Computed values

In2 Na2 S6 Si1 [Cc, no. 9] was studied in r²SCAN, where its bulk over shear modulus equals 2.28, its longitudinal sound speed equals 3.63 km/s, its transverse sound speed equals 1.91 km/s, its mean sound speed equals 2.13 km/s, its Debye temperature equals 217 K and its minimum lattice thermal conductivity equals 0.48 W/(m K).

Within r²SCAN, Al1 Pd5 Se1 [P4/mmm, no. 123] is found to have an absorption of a small sphere in water (400 to 700 nm) of 17 μm²/μm³ and an absorption of a small sphere in water (700 to 1350 nm) of 3.2 μm²/μm³.

Within r2SCAN+U, ilmenite-type NiMnO3 [R-3] is found to have a gap slope with pressure of 9.1 meV/GPa, a calculated gap slope with log volume of -1.86 eV, a calculated least direct gap slope with log volume of -3.06 eV, a log moment slope with log volume of 0.52 and a hydrostatic bulk modulus of 206 GPa.

Within r²SCAN, Cu2 O2 Se1 Te1 Y2 [P4mm, no. 99] is found to have an elastic constant (C11) of 181 GPa, an elastic constant (C12) of 46.9 GPa, an elastic constant (C13) of 55.9 GPa, an elastic constant (C33) of 113 GPa, an elastic constant (C44) of 22.3 GPa and an elastic constant (C66) of 44.0 GPa.

Within r²SCAN, TaFeCoNi [Pmmm] is found to have an elastic constant (C11) of 294 GPa, an elastic constant (C12) of 161 GPa, an elastic constant (C13) of 199 GPa, an elastic constant (C22) of 380 GPa, an elastic constant (C23) of 166 GPa and an elastic constant (C33) of 313 GPa.

cubic YH3 was studied in r²SCAN, where its nearest neighbours (H–H) equals 2.23 Å and its nearest neighbours (Y–H) equals 2.23 Å.

Na2Mg(SeO4)2·2H2O [P-1, no. 2] was studied in r²SCAN, where its r2SCAN gap without the coupling equals 4.60 eV.

C17H19IrOS [P-1, no. 2] was studied in r2SCAN+rVV10, where its cohesive energy with spin-orbit coupling equals 4.92 eV/atom.